First-principles data

calcium ferrite-type MgAl2O4 / r²SCAN / crystallographic density D_x: 3.95 g/cm3 / signed distance to the hull of all other phases (positive above): 90 meV/atom / cohesive energy (E_coh): 6.06 eV per atom; vs measured: MgAl2O4 (Fd-3m): cohesive energy 6.101 eV per atom; MgAl2O4 (spinel): density 3.6 g/cm³ (polycrystal, true density of electrofused product, pores excluded)
tetragonal K2MgSnTe4 [#121] / perturbation theory (r²SCAN) / optical dielectric constant (AMSET input): 6.3